Relaxed structures from a DFT study of S on P's site at the In core of the perfect 60° dislocation in InP (F-43m)

They can include metastable forms and reference structures, such as a clean host or a free molecule. Learned potentials proposed many of the starting structures, and made any amorphous part.

The defect in the dipole's cell (In288P287S, charge +1), relaxed in r2SCAN:
576
Lattice="19.6787 -20.5315 -0.9592 23.5939 20.5315 0.4259 0 0 16.707" pbc="T T T"
In 19.05 -2.978 -0.062
P 16.712 -3.883 0.041
P 23.934 -3.854 -0.048
In 26.34 -3.003 -0.034
P 21.713 -7.259 0.128
P 29.095 -7.195 0.149
In 24.117 -6.419 0.1
P 31.578 -3.569 0.099
P 21.515 -17.533 0.211
In 23.973 -16.659 0.205
P 24.137 -14.09 0.225
In 26.583 -13.261 0.231
P 26.643 -10.672 0.195
In 21.778 -9.821 0.203
In 29.079 -9.813 0.221
In 16.908 -6.421 0.209
In 31.522 -6.231 0.196
P 11.419 -0.63 0.24
In 16.808 -16.68 0.27
P 16.95 -14.127 0.338
In 19.345 -13.243 0.264
P 19.379 -10.686 0.263
In 14.626 -9.848 0.398
P 14.553 -7.319 0.41
In 34.211 -2.891 0.411
P 12.247 -10.712 0.535
In 12.061 -3.083 0.456
In 9.828 -6.614 0.643
P 42.137 -0.466 0.585
In 37.473 0.439 0.617
P 34.995 -0.413 0.695
P 7.412 -7.329 0.767
P 9.802 -4.127 0.803
P 38 2.958 0.769
In 5.356 -2.933 0.932
In 33.451 4.068 0.942
In 35.862 7.305 0.89
P 33.443 6.572 1.002
P 6.037 -0.447 1.143
In 1.317 0.466 1.107
P 31.093 3.181 1.068
In 31.02 10.688 1.106
In 8.569 0.384 1.166
P 9.211 2.899 1.195
In 28.665 7.357 1.174
P 28.621 9.878 1.206
In 11.791 3.604 1.277
P 11.772 6.253 1.256
P 26.314 6.428 1.305
In 14.185 7.208 1.32
P 14.207 9.825 1.259
P 21.487 9.812 1.34
In 16.643 10.671 1.326
In 23.884 10.695 1.307
P 23.951 13.25 1.346
P 16.726 13.256 1.329
In 26.346 14.152 1.297
P 16.855 2.954 1.441
In 26.448 3.889 1.364
P 19.115 6.389 1.379
In 21.517 7.252 1.367
In 19.173 14.093 1.368
P 19.401 16.655 1.437
P 26.543 16.701 1.395
In 21.861 17.547 1.44
P 14.923 -0.558 1.463
P 24.11 2.961 1.466
In 19.258 3.825 1.47
In 17.26 0.404 1.63
P 22.162 -0.466 1.721
P 29.321 -0.419 1.719
In 24.519 0.431 1.711
P 20.281 -3.853 2.046
In 22.658 -2.993 2.013
In 31.427 0.86 2.028
P 27.681 -3.805 2.08
In 15.5 -3.006 2.111
In 30.122 -2.897 2.124
P 25.376 -7.248 2.198
In 20.487 -6.405 2.211
In 27.796 -6.388 2.216
P 17.934 -17.57 2.35
In 20.355 -16.661 2.305
P 20.523 -14.102 2.347
In 22.94 -13.236 2.314
P 22.992 -10.668 2.293
P 30.278 -10.726 2.323
In 25.413 -9.825 2.277
P 18.111 -7.278 2.298
P 32.731 -7.162 2.308
In 15.808 -13.235 2.437
In 18.191 -9.825 2.356
P 15.809 -10.697 2.475
In 13.364 -6.48 2.512
In 35.204 -6.39 2.455
P 13.222 -3.959 2.522
P 35.391 -3.811 2.507
In 11.053 -9.907 2.64
In 37.912 -2.992 2.569
P 11.017 -7.4 2.713
P 38.562 -0.486 2.698
In 41.017 0.433 2.679
In 34.053 0.684 2.829
In 6.287 -6.438 2.874
In 8.775 -3.173 2.92
In 36.953 3.923 2.872
P 6.373 -3.905 3.002
P 34.559 3.164 3.007
P 37.014 6.448 2.963
In 32.264 7.379 3.106
P 2.444 -0.428 3.192
In 4.914 0.463 3.226
In 29.921 4.054 3.166
P 29.872 6.559 3.248
P 32.222 9.889 3.178
P 9.524 -0.731 3.287
P 5.477 2.994 3.251
In 7.987 3.795 3.279
P 8.103 6.381 3.283
In 10.567 7.182 3.333
In 13.004 10.742 3.332
In 27.448 10.73 3.308
In 13.555 0.256 3.425
P 13.136 2.839 3.387
P 15.45 6.369 3.424
In 25.113 7.288 3.396
P 17.861 9.81 3.418
P 25.069 9.835 3.389
In 20.281 10.668 3.429
P 27.482 13.266 3.373
In 22.78 14.114 3.442
P 27.649 3.015 3.452
In 15.549 3.782 3.497
In 22.89 3.846 3.54
P 22.736 6.398 3.458
In 17.871 7.234 3.459
P 20.363 13.232 3.453
P 23.008 16.669 3.52
In 25.43 17.59 3.495
P 20.515 2.968 3.576
P 18.543 -0.459 3.762
P 25.763 -0.47 3.83
In 20.91 0.427 3.773
In 28.079 0.506 3.769
P 23.935 -3.85 4.121
In 19.048 -2.976 4.113
In 26.342 -2.991 4.13
P 16.711 -3.883 4.218
P 21.713 -7.259 4.304
P 29.091 -7.19 4.32
In 24.116 -6.413 4.273
P 31.574 -3.567 4.273
P 21.515 -17.534 4.388
In 16.81 -16.68 4.448
In 23.973 -16.659 4.382
P 24.137 -14.091 4.402
In 26.583 -13.261 4.407
In 19.346 -13.243 4.441
P 19.38 -10.686 4.44
P 26.643 -10.672 4.372
In 21.778 -9.821 4.379
In 29.077 -9.808 4.397
In 16.908 -6.421 4.386
In 31.518 -6.226 4.372
P 11.42 -0.63 4.416
P 16.95 -14.127 4.515
In 14.626 -9.848 4.575
P 14.553 -7.319 4.587
In 12.063 -3.083 4.633
In 34.207 -2.891 4.587
P 12.246 -10.711 4.712
In 9.829 -6.614 4.819
P 42.137 -0.466 4.761
In 37.476 0.439 4.794
P 7.413 -7.329 4.944
P 35.002 -0.416 4.873
P 38.002 2.958 4.947
P 9.804 -4.126 4.98
In 5.356 -2.932 5.109
In 33.452 4.069 5.117
In 35.862 7.306 5.067
P 31.094 3.181 5.24
P 33.444 6.572 5.178
P 6.036 -0.446 5.32
In 8.568 0.385 5.343
In 1.317 0.466 5.283
In 28.664 7.359 5.349
In 31.02 10.689 5.283
P 9.211 2.899 5.372
P 11.772 6.254 5.433
P 14.207 9.826 5.435
P 28.622 9.88 5.384
In 11.791 3.605 5.453
In 26.447 3.89 5.528
P 26.314 6.43 5.48
In 14.185 7.208 5.496
In 21.514 7.259 5.54
P 21.486 9.817 5.517
In 16.644 10.671 5.501
In 23.884 10.696 5.484
P 16.726 13.256 5.505
P 23.951 13.251 5.523
In 19.173 14.093 5.544
In 26.346 14.153 5.475
P 14.922 -0.558 5.642
P 16.854 2.955 5.618
P 24.108 2.966 5.64
In 19.255 3.828 5.642
P 19.114 6.391 5.557
P 19.401 16.655 5.613
P 26.543 16.701 5.572
In 21.861 17.546 5.616
In 17.259 0.404 5.805
P 22.163 -0.464 5.899
P 29.322 -0.417 5.895
In 24.519 0.435 5.875
P 20.281 -3.852 6.221
In 22.658 -2.992 6.177
In 31.429 0.861 6.204
P 27.68 -3.801 6.254
In 15.501 -3.006 6.289
In 30.122 -2.894 6.299
P 25.376 -7.246 6.371
In 20.487 -6.405 6.385
In 27.796 -6.384 6.389
P 17.936 -17.57 6.527
In 20.356 -16.66 6.483
P 20.524 -14.102 6.524
In 22.941 -13.235 6.491
P 22.992 -10.668 6.469
P 30.277 -10.723 6.498
In 18.19 -9.825 6.532
In 25.413 -9.824 6.452
P 18.111 -7.278 6.474
P 32.73 -7.161 6.483
In 15.807 -13.235 6.614
In 35.204 -6.391 6.631
P 15.808 -10.697 6.652
In 13.364 -6.48 6.689
P 13.223 -3.96 6.7
P 35.392 -3.812 6.682
In 37.912 -2.993 6.745
In 11.053 -9.907 6.817
P 11.017 -7.401 6.89
P 38.565 -0.487 6.875
In 41.019 0.433 6.856
In 34.056 0.682 7.002
In 36.952 3.923 7.048
In 6.287 -6.439 7.051
In 8.774 -3.174 7.097
P 37.013 6.448 7.141
P 6.373 -3.906 7.179
P 34.557 3.163 7.183
In 29.924 4.056 7.337
In 32.264 7.379 7.281
P 2.443 -0.427 7.369
In 4.914 0.464 7.403
P 5.477 2.994 7.428
P 29.871 6.56 7.424
P 32.222 9.889 7.355
P 9.523 -0.732 7.463
In 7.987 3.796 7.456
P 8.103 6.383 7.461
In 10.567 7.184 7.509
In 13.004 10.743 7.509
In 27.448 10.73 7.485
In 13.553 0.256 7.602
P 13.134 2.839 7.564
P 27.649 3.018 7.622
P 15.449 6.37 7.601
P 22.734 6.41 7.634
In 17.869 7.236 7.635
In 25.115 7.288 7.571
P 17.861 9.811 7.595
P 25.069 9.834 7.566
In 20.28 10.668 7.607
P 20.363 13.233 7.63
P 27.482 13.265 7.55
In 22.78 14.114 7.619
In 15.546 3.783 7.673
In 22.879 3.862 7.699
P 23.008 16.67 7.697
In 25.43 17.59 7.672
P 20.511 2.971 7.753
P 18.541 -0.46 7.941
In 20.904 0.43 7.941
In 28.088 0.515 7.939
P 25.774 -0.47 8.011
P 23.934 -3.852 8.291
In 19.051 -2.978 8.289
In 26.338 -2.998 8.3
In 24.117 -6.417 8.446
P 16.713 -3.883 8.396
P 31.579 -3.565 8.447
P 26.643 -10.669 8.549
P 21.713 -7.257 8.48
P 29.092 -7.185 8.495
In 31.521 -6.227 8.549
P 21.515 -17.533 8.566
In 16.81 -16.679 8.625
In 23.974 -16.658 8.559
P 24.138 -14.089 8.579
In 26.583 -13.259 8.585
In 19.346 -13.242 8.617
P 19.38 -10.685 8.616
In 21.778 -9.82 8.555
In 29.078 -9.806 8.574
In 16.908 -6.422 8.563
P 11.419 -0.631 8.593
P 16.951 -14.126 8.692
In 14.624 -9.849 8.752
P 14.553 -7.32 8.764
In 12.062 -3.084 8.809
In 34.212 -2.893 8.763
P 12.245 -10.714 8.889
P 42.137 -0.465 8.939
In 9.828 -6.615 8.996
P 35.004 -0.417 9.047
In 37.479 0.439 8.97
P 7.412 -7.33 9.121
P 38.003 2.958 9.123
P 9.803 -4.128 9.157
In 35.858 7.303 9.244
In 5.355 -2.932 9.286
In 33.445 4.064 9.292
P 31.086 3.17 9.414
P 33.439 6.568 9.355
P 6.035 -0.447 9.497
In 8.567 0.385 9.52
In 1.317 0.467 9.461
P 9.21 2.899 9.549
In 28.666 7.358 9.526
In 31.02 10.687 9.46
In 11.79 3.605 9.63
P 11.772 6.253 9.609
P 14.208 9.826 9.611
P 28.621 9.878 9.561
In 26.457 3.893 9.696
P 19.112 6.393 9.734
P 26.315 6.43 9.658
In 14.184 7.208 9.673
In 21.513 7.258 9.721
P 21.485 9.816 9.696
In 16.644 10.672 9.678
In 23.884 10.696 9.661
P 16.726 13.256 9.681
P 23.951 13.25 9.7
In 19.173 14.093 9.721
In 26.345 14.153 9.651
P 26.542 16.701 9.749
P 14.919 -0.56 9.818
P 16.851 2.955 9.794
P 24.102 3.01 9.817
In 19.25 3.831 9.819
P 19.401 16.655 9.789
In 21.861 17.547 9.793
In 17.254 0.405 9.983
In 24.456 0.493 9.952
P 22.151 -0.471 10.088
P 29.301 -0.43 10.077
In 22.667 -2.997 10.349
P 20.288 -3.849 10.401
P 27.691 -3.794 10.423
In 31.424 0.851 10.38
P 25.377 -7.241 10.549
In 15.499 -3.007 10.465
In 30.143 -2.9 10.481
P 22.993 -10.664 10.645
In 25.414 -9.822 10.631
In 20.489 -6.403 10.561
In 27.8 -6.392 10.569
P 17.936 -17.569 10.704
In 20.356 -16.659 10.66
P 20.524 -14.1 10.701
In 22.941 -13.233 10.668
P 30.278 -10.725 10.673
In 18.191 -9.824 10.709
P 18.113 -7.276 10.652
P 32.732 -7.163 10.659
In 15.807 -13.235 10.791
P 15.809 -10.697 10.829
In 35.206 -6.392 10.808
In 13.361 -6.482 10.866
P 13.221 -3.962 10.876
P 35.394 -3.812 10.859
In 37.914 -2.993 10.922
In 11.048 -9.913 10.994
In 41.018 0.434 11.034
P 11.014 -7.406 11.066
P 38.563 -0.486 11.053
In 6.287 -6.44 11.227
In 34.058 0.679 11.173
In 36.951 3.921 11.224
In 8.774 -3.174 11.274
P 37.013 6.446 11.317
P 6.372 -3.906 11.355
P 34.554 3.16 11.357
P 2.443 -0.428 11.546
In 29.906 4.027 11.515
In 32.254 7.367 11.458
P 32.216 9.878 11.532
P 9.523 -0.732 11.639
In 4.913 0.463 11.58
P 5.477 2.994 11.605
In 7.987 3.795 11.632
P 8.103 6.382 11.637
P 29.86 6.536 11.599
P 13.134 2.839 11.741
In 10.568 7.183 11.685
P 25.069 9.833 11.743
In 13.005 10.741 11.685
In 27.447 10.729 11.662
P 27.482 13.265 11.727
In 13.552 0.256 11.779
P 27.616 2.988 11.81
P 15.449 6.37 11.778
P 22.734 6.406 11.815
In 17.868 7.236 11.814
In 25.114 7.287 11.75
P 17.86 9.811 11.772
In 20.28 10.668 11.785
P 20.363 13.232 11.807
In 22.78 14.114 11.796
In 25.43 17.59 11.849
P 20.505 2.975 11.931
In 15.546 3.783 11.852
In 22.873 3.858 11.9
P 23.008 16.67 11.874
P 18.536 -0.461 12.116
In 20.894 0.439 12.13
In 28.121 0.509 12.132
S 25.746 -0.469 12.184
P 23.943 -3.822 12.478
In 26.377 -3.107 12.506
In 19.05 -2.977 12.467
In 24.126 -6.407 12.627
P 16.712 -3.883 12.572
P 31.585 -3.573 12.626
P 21.515 -17.533 12.742
In 23.973 -16.659 12.735
P 26.644 -10.671 12.725
In 21.783 -9.813 12.732
In 29.079 -9.812 12.749
P 21.721 -7.245 12.657
P 29.094 -7.192 12.673
In 16.907 -6.421 12.739
In 31.524 -6.235 12.726
In 16.809 -16.678 12.801
P 24.137 -14.09 12.756
In 26.583 -13.261 12.761
In 19.348 -13.239 12.794
P 19.384 -10.68 12.793
P 11.419 -0.631 12.77
P 16.952 -14.124 12.868
In 14.624 -9.849 12.929
P 14.552 -7.32 12.94
In 34.218 -2.893 12.942
In 12.061 -3.085 12.986
P 12.244 -10.714 13.065
P 42.137 -0.466 13.116
In 37.475 0.44 13.148
In 9.827 -6.616 13.173
P 34.997 -0.414 13.226
P 7.411 -7.332 13.297
P 9.802 -4.128 13.333
P 38.001 2.959 13.3
In 35.858 7.303 13.419
In 5.355 -2.933 13.463
In 33.446 4.064 13.466
P 33.439 6.567 13.531
In 1.317 0.466 13.637
P 31.085 3.175 13.591
In 31.019 10.686 13.636
P 6.036 -0.447 13.673
In 8.567 0.384 13.696
P 9.211 2.899 13.725
In 28.665 7.353 13.703
P 28.621 9.875 13.736
In 11.791 3.604 13.807
P 11.772 6.253 13.786
P 26.313 6.426 13.834
P 14.208 9.825 13.788
In 23.883 10.696 13.838
In 26.345 14.153 13.828
In 26.455 3.89 13.903
P 19.112 6.393 13.912
In 14.184 7.208 13.851
In 21.513 7.257 13.902
P 21.485 9.815 13.873
In 16.643 10.671 13.856
P 16.726 13.255 13.859
P 23.951 13.25 13.877
In 19.173 14.093 13.898
P 26.542 16.701 13.926
P 14.92 -0.559 13.995
P 16.851 2.955 13.972
P 24.114 2.968 13.988
In 19.251 3.83 14.005
P 19.402 16.655 13.967
In 21.861 17.547 13.97
P 22.155 -0.477 14.239
In 17.255 0.404 14.162
P 29.296 -0.434 14.251
In 24.48 0.459 14.312
In 31.415 0.85 14.54
P 20.283 -3.852 14.575
P 27.698 -3.816 14.635
In 15.5 -3.006 14.642
In 22.661 -3 14.555
P 25.376 -7.245 14.728
In 20.488 -6.405 14.742
In 30.142 -2.91 14.655
In 20.356 -16.66 14.836
In 22.94 -13.234 14.844
P 22.992 -10.666 14.822
In 25.413 -9.826 14.806
P 18.111 -7.277 14.827
P 32.732 -7.164 14.839
In 27.803 -6.409 14.751
P 17.935 -17.57 14.88
P 20.523 -14.101 14.877
P 30.278 -10.726 14.851
In 18.191 -9.825 14.885
In 15.806 -13.236 14.967
P 15.809 -10.698 15.005
In 13.363 -6.48 15.043
In 35.206 -6.392 14.985
P 35.394 -3.812 15.038
P 13.222 -3.96 15.053
In 37.914 -2.993 15.1
In 11.053 -9.908 15.171
P 11.016 -7.401 15.243
P 38.563 -0.486 15.229
In 41.017 0.433 15.21
In 6.286 -6.44 15.404
In 34.047 0.68 15.355
In 36.947 3.92 15.401
P 6.372 -3.906 15.532
In 8.774 -3.174 15.45
P 34.549 3.161 15.535
P 37.011 6.445 15.493
In 32.263 7.378 15.637
P 2.444 -0.428 15.722
In 29.926 4.051 15.699
P 32.221 9.888 15.709
P 9.523 -0.732 15.816
In 4.914 0.463 15.757
P 5.477 2.994 15.782
In 7.987 3.795 15.809
P 8.103 6.381 15.814
P 29.872 6.556 15.778
In 27.447 10.728 15.838
P 13.135 2.839 15.918
In 10.568 7.182 15.862
In 25.114 7.286 15.928
P 17.86 9.811 15.95
P 25.069 9.832 15.918
In 13.004 10.74 15.863
P 27.482 13.263 15.903
In 13.553 0.256 15.957
P 27.651 3.017 15.989
In 15.547 3.782 16.03
P 15.449 6.37 15.955
P 22.737 6.395 15.987
In 17.869 7.236 15.992
In 20.28 10.668 15.962
P 20.363 13.232 15.984
In 22.78 14.114 15.973
In 25.43 17.59 16.025
P 20.515 2.965 16.105
In 22.889 3.844 16.079
P 23.008 16.67 16.051
P 18.543 -0.461 16.29
In 20.91 0.425 16.308
In 28.085 0.514 16.312
P 25.771 -0.474 16.357
